Simulation summary

CePm2Rb3S6 (space group C2/m); r²SCAN+rVV10; local magnetic moment on Ce excluding the Pm 4f moments 0.99 Bohr magnetons
CeNa2PmS4 (space group P2/m); r2SCAN; local magnetic moment on Ce excluding the Pm 4f moments 0.99 Bohr magnetons
CeCl5Pm (space group P21/m); r²SCAN+U; local magnetic moment on Ce excluding the Pm 4f moments 1.23 Bohr magnetons; site moments without the 4f moments of Pm (Pm) 0.16 μB